Calculations on orthorhombic Li2K4AsP in Amm2 (+3% biaxial strain in the (001) plane) with HSE06@PBE yield a calculated E_g of 1.3 eV.

Calculations on orthorhombic FeCaK2F7 in Imma with PBE+U yield a maximum local spin moment of 4.440 μ_B.

Calculations on tetragonal Al2GaYN4 in P-42m with r2SCAN meta-GGA yield a directionally averaged hole effective mass (harmonic mean) of 1.481 m_e.

Calculations on rhombohedral CoRh in R-3m (-1.5% biaxial strain in the (0001) plane) with DFT (PBE) yield a mean atomic volume of 13 Å³/atom.

With MACE-MPA-0 (machine-learned potential), we obtain for tetragonal Cr4ZnCuO8 in I-4m2 (+1.2% biaxial strain in the (100) plane) a mean atomic volume of 11 Å³/atom.

With vdW-DF-cx, we obtain for rhombohedral Ga2In3AsSb4 in R3m (remark: doubtful) a density of electronic states g(E) within roughly 0.2 eV on either side of the Fermi level of 0.069 states/eV per atom.

With r2SCAN meta-GGA, we obtain for a sheet of GeSb2Se4 (remark: doubtful) an EA of 4.7 eV.

Calculations on hexagonal ReMoSe4 in P-6m2 (on the lattice of MoReS4) with PW91 yield a density of electronic states g(E) within roughly 0.2 eV on either side of the Fermi level of 0.446 states/eV per atom.